Calculations on orthorhombic Gd₄Mo₄O₁₁ (1 1 0) (Pbam) (terminated by 2 Mo over Mo₂O₂, from the bulk band edges) with r2SCAN+U yield an E_vac − E_CBM of 3.12 eV.

Calculations on triclinic PrMoO₄Br (0 1 0) (P-1) (terminated by O over Br, from the bulk band edges) with HSE06 hybrid DFT (remark: 4f levels left out) yield an E_vac − E_CBM of 4.64 eV.